{"formula": "trigonal divanadium nitride", "sg": "P-31m", "case": "oxygen interstitial, in equilibrium with H2O and H2 at 1 bar each, compound phases excluded", "xc": "RPBE on rescaled r2SCAN geometries", "remark": "not checked against measurements", "log10 of the equilibrium concentration of dissolved O in atoms per host atom at 100 °C": -9.9, "log10 of the equilibrium concentration of dissolved O in atoms per host atom at 400 °C": -6.5, "log10 of the equilibrium concentration of dissolved O in atoms per host atom at 800 °C": -4.8}